Simulation summary

Calculations on Ta5W3 [P4/mmm] with r2SCAN meta-GGA yield a shear modulus G of 65.2 GPa, a tensile modulus of 179 GPa, a ν of 0.37, a calculated density of 17.7 g/cc, a bulk modulus under hydrostatic loading of 239 GPa and a universal anisotropy index (5G_V/G_R + K_V/K_R − 6) of 0.27.

With r2SCAN meta-GGA, we obtain for Zr6FeZn2 [P-62m] an unscreened free-carrier plasma energy ħω_p of 3.02 eV, a minimum unscreened ħω_p over polarizations of 2.31 eV, a lowest plasmon energy ħω_pl of 16.23 eV, an α_s (opaque sample) of 39 %, a daylight transmittance of a 10 nm film of 22 % and a spectral width of the indefinite-permittivity range of 0.00 eV.

Calculations on AlIn2N3 [Cmc2_1] with r2SCAN meta-GGA yield an average net Bader charge per In atom of 1.55 e, an average net Bader charge per Al atom of 2.48 e and an average net Bader charge per N atom of -1.86 e.

Calculations on Nb4NiSi [P4/mcc] with r2SCAN meta-GGA yield a ρλ along the worst axis of 22.0 ×10⁻¹⁶ Ω m².

With r²SCAN+rVV10, we obtain for Cs4PaNp3S12 [Im-3m] a plasma energy of 1.16 eV, a Fermi velocity v_F (rms) of 2.64 ×10⁵ m/s, a ρλ of 97.7 ×10⁻¹⁶ Ω m² and a spin polarization of the current of 100 %.

With r²SCAN+rVV10, we obtain for Rb2AgInCl6 [R-3] a modulus of the chlorine nuclear quadrupole coupling e²Qq/h of 26.4 MHz and a highest-frequency Cl NQR line of 13.2 MHz.

Calculations on Cs2TcBr5F [I4mm] with r²SCAN+rVV10 shifted to the HSE06 gap yield a photon energy at which the direct absorption coefficient reaches 1 μm⁻¹ of 3.11 eV, a theoretical absorption onset relative to the band gap of 0.21 eV, a photon energy at which the direct absorption coefficient reaches 10 μm⁻¹ of 3.16 eV, a direct optical absorption coefficient α at λ = 589 nm of 0.00 per μm and a η_max of an ideal 0.5 μm thick solar cell (direct transitions only) of 3.3 %.

Calculations on Pd3Pt2Sr8 [Cmmm] with r2SCAN meta-GGA yield a ρλ along the worst axis of 96.6 ×10⁻¹⁶ Ω m².

Calculations on perovskite KCuF3 [I4/mcm] with HSE06 hybrid DFT yield a maximum absolute local magnetic moment on Cu (atomic-sphere integration) of 0.81 Bohr magnetons. Experimentally, it has an ordered moment of 0.54 μB (tetragonal polytype, I4/mcm, for Cu).

With r2SCAN meta-GGA, we obtain for AuCoTi4 [P4/mmm] a bulk modulus K of 144 GPa.

With r2SCAN meta-GGA, we obtain for MnO6RuTl [P312] a splitting between the top valence band and the next same-spin band of 0.10 eV.

Calculations on Ga5PtRu4 [P4/mmm] with r2SCAN meta-GGA yield a Ru 4d orbital occupancy per atom of 7.5, a centroid of the occupied Ru 4d PDOS (E_F = 0) of -2.11 eV, a Pt 5d orbital occupancy per atom of 9.0, a centroid of the occupied Pt 5d PDOS (E_F = 0) of -3.94 eV, a Ga 4s orbital occupancy per atom of 0.9 and a centroid of the occupied Ga 4s PDOS (E_F = 0) of -7.68 eV.